Simulation summary

hexagonal diamond Si (P63/mmc), +1% biaxial strain in the (11-20) plane by DFT-r2SCAN → strain energy 2.832 meV atom⁻¹, average in-plane stress (tensile positive) 2.222 GPa
rhombohedral tetraaluminium tricarbide, uniaxial strain ε = -1.5% along [1-100] by PET-OMat-S (machine-learned potential) → strain energy 2.270 meV atom⁻¹, uniaxial tensile stress (negative in compression) -4.141 GPa